Computed values

At the PET-OMAD-S (machine-learned potential) level, a neutral Lu vacancy in LuIr3B2 (P6/mmm) (36-atom cell, from the pure elements) shows a formation enthalpy of 3.73 eV.
At the LDA level, a neutral lead vacancy (V_Pb) (9-fold site) in orthorhombic Sr5Pb3F (Fmmm) (36-atom host supercell, chemical potentials taken from the elemental phases) (remark: doubtful: it includes the strain energy of another functional's geometry) shows a formation enthalpy of 1.38 eV.
At the LAK level, the neutral lithium interstitial (Li_i) in trigonal Sr2MgS3 (P-3m1) (24-atom host supercell, chemical potentials taken from the elemental phases) (remark: doubtful: it includes the strain energy of another functional's geometry) shows a formation enthalpy of 2.02 eV.
At the r²SCAN level, a neutral bromine vacancy (V_Br) (site 2 of 2) in monoclinic WTlOBr4 (C2/m) (28-atom host supercell, chemical potentials taken from the elemental phases) (remark: doubtful: it includes the strain energy of another functional's geometry) shows a formation enthalpy of 2.26 eV.
At the r²SCAN level, a neutral arsenic vacancy (V_As) (site 3 of 7) in monoclinic InAl7As7Sb (Cm) (48-atom host supercell, chemical potentials taken from the elemental phases) (remark: doubtful) shows a formation enthalpy of 4.62 eV.
At the PET-OMat-S (machine-learned potential) level, a neutral Co interstitial in HfCoSi (Pnma) (24-atom cell, from the pure elements) shows a formation enthalpy of 2.37 eV.
At the r²SCAN+rVV10 level, a neutral nickel vacancy (V_Ni) in rhombohedral Ba2PtNi (R3m) (28-atom host supercell, chemical potentials taken from the elemental phases) (remark: doubtful: it includes the strain energy of another functional's geometry) shows a formation enthalpy of 0.14 eV.
At the WC level, a neutral gold vacancy (V_Au) (8-fold site) in rhombohedral Ca4RhAu3 (R-3m) (32-atom host supercell, chemical potentials taken from the elemental phases) (remark: doubtful: it includes the strain energy of another functional's geometry) shows a formation enthalpy of 1.31 eV.
According to PET-OMat-S (machine-learned potential), a neutral copper vacancy (V_Cu) (site 1 of 4) in monoclinic Au5Cu7 (C2/m) (36-atom supercell, Cu-rich conditions) has a formation enthalpy of 0.63 eV.
According to r²SCAN, a neutral Mg vacancy in MgHgS2 (I-42d) (40-atom cell, from the pure elements) has a formation enthalpy of 6.16 eV.
At the SevenNet-0+D3(BJ) (machine-learned potential) level, a neutral S vacancy (site 2 of 3) in Zr2TiS6 (P-3m1) (36-atom cell, from the pure elements) shows a formation enthalpy of 2.80 eV.
According to HSE, a neutral In-on-Al antisite in InGa2AlSb4 (I-42m) (32-atom cell, from the pure elements) (remark: doubtful: it includes the strain energy of another functional's geometry) has a formation enthalpy of 0.24 eV.
At the GGA-PBEsol level, a neutral scandium antisite on the aluminum site (Sc_Al) in hexagonal ScPt3Al2 (P63/mmc) (48-atom host supercell, chemical potentials taken from the elemental phases) shows a formation enthalpy of 0.19 eV.
According to HSE, a neutral N interstitial in Pt5TlP (P4/mmm) (28-atom cell, from the pure elements) (remark: doubtful: it includes the strain energy of another functional's geometry) has a formation enthalpy of 3.12 eV.
According to r²SCAN, a neutral germanium vacancy (V_Ge) (site 1 of 2) in monoclinic HfTiGe2O8 (Cm) (36-atom host supercell, chemical potentials taken from the elemental phases) has a formation enthalpy of 11.25 eV.
At the HSE level, a neutral gallium antisite on the molybdenum site (Ga_Mo) in tetragonal Hf2MoGa5 (I4/mmm) (32-atom host supercell, chemical potentials taken from the elemental phases) (remark: doubtful: it includes the strain energy of another functional's geometry) shows a formation enthalpy of -1.12 eV.
According to HSE, a neutral platinum vacancy (V_Pt) (site 1 of 4) in tetragonal Hf2Pt9Sb (P4/mmm) (24-atom host supercell, chemical potentials taken from the elemental phases) (remark: doubtful: it includes the strain energy of another functional's geometry) has a formation enthalpy of 0.90 eV.
At the PET-OMat-S (machine-learned potential) level, a neutral calcium vacancy (V_Ca) (site 3 of 5) in tetragonal SrCa11 (P4/mmm) (24-atom supercell, Sr-rich conditions) shows a formation enthalpy of 1.02 eV.
At the SevenNet-0 (machine-learned potential) level, a neutral zirconium vacancy (V_Zr) in tetragonal ScZr2ZnN (P4/mmm) (30-atom host supercell, chemical potentials taken from the elemental phases) shows a formation enthalpy of 1.38 eV.
According to PET-OMat-S (machine-learned potential), a neutral Zr vacancy (site 5 of 5) in ScZr12Al3 (P4/mmm) (32-atom cell, from the pure elements) has a formation enthalpy of 2.20 eV.
According to r²SCAN+D3(BJ), a neutral tellurium vacancy (V_Te) in orthorhombic ordered GaTe0.25Se0.75 (Pmn21) (32-atom host supercell, chemical potentials taken from the elemental phases) has a formation enthalpy of 2.53 eV.
According to r²SCAN+SOC, a neutral carbon vacancy (V_C) (site 5 of 6) in trigonal WMoSi4C6 (P3m1) (48-atom host supercell, chemical potentials taken from the elemental phases) (remark: doubtful: it includes the strain energy of another functional's geometry) has a formation enthalpy of 2.04 eV.
According to HSE, a neutral molybdenum antisite on the tantalum site (Mo_Ta) (next to 6 Se) in orthorhombic TaMoSe3Te (Pmm2) (24-atom host supercell, chemical potentials taken from the elemental phases) (remark: doubtful: it includes the strain energy of another functional's geometry) has a formation enthalpy of 0.74 eV.
According to GGA-PBEsol, a neutral gallium vacancy (V_Ga) (site 3 of 3) in tetragonal HfRh4Ga3 (P4/mmm) (32-atom host supercell, chemical potentials taken from the elemental phases) has a formation enthalpy of 1.66 eV.
At the GGA-PBEsol level, a neutral zinc vacancy (V_Zn) (site 2 of 2) in monoclinic MgZn3Si2O8 (C2) (28-atom host supercell, chemical potentials taken from the elemental phases) shows a formation enthalpy of 6.55 eV.
At the r²SCAN level, a neutral Sc vacancy (site 2 of 2) in Sc6Sb3AsSe2 (C2/m) (36-atom cell, from the pure elements) shows a formation enthalpy of 2.28 eV.
At the r²SCAN level, a neutral Se-on-Te antisite (site 1 of 4) in HfZrSe2Te2 (Pm) (24-atom cell, from the pure elements) (remark: doubtful: it includes the strain energy of another functional's geometry) shows a formation enthalpy of -0.82 eV.
At the PET-MAD-S 1.6 (machine-learned potential) level, the neutral carbon interstitial (C_i) in triclinic Au10Zn2Bi (P-1) (26-atom host supercell, chemical potentials taken from the elemental phases) shows a formation enthalpy of 3.34 eV.
According to PET-OMAD-S (machine-learned potential), a neutral copper antisite on the phosphorus site (Cu_P) in tetragonal AgCu5P (P4/mmm) (28-atom host supercell, chemical potentials taken from the elemental phases) has a formation enthalpy of 1.39 eV.
At the HSE level, a neutral Ga-on-Te antisite in CuGa2Te4 (I-42m) (35-atom cell, from the pure elements) (remark: doubtful: it includes the strain energy of another functional's geometry) shows a formation enthalpy of 0.81 eV.
According to GGA-PBEsol, a neutral magnesium vacancy (V_Mg) (8-fold site) in rhombohedral Mg4Rh2AuCu (R-3m) (32-atom host supercell, chemical potentials taken from the elemental phases) has a formation enthalpy of 2.38 eV.
According to r²SCAN, a neutral copper vacancy (V_Cu) in tetragonal Sr2CaCu2 (P4/mbm) (30-atom host supercell, chemical potentials taken from the elemental phases) has a formation enthalpy of 0.32 eV.